Simulation summary

## Nb₂O₅ (Pbam, #55), under uniaxial strain of +1% in the [010] direction
PBEsol results
static dielectric constant ε0: 19
experiment: unstrained Nb2O5 (amorphous): static permittivity 40